Simulation summary

DFT-HSE06 gives a sheet of In2TeS (remark: doubtful: it includes the strain energy of another functional's geometry) an E_mix (reference: InTe and InS sheets of the same type) of 12.38 meV per atom.
HSEsol gives a 2D sheet of In6Te5S (remark: doubtful: it includes the strain energy of another functional's geometry) an E_mix (reference: InTe and InS sheets of the same type) of 8.494 meV per atom.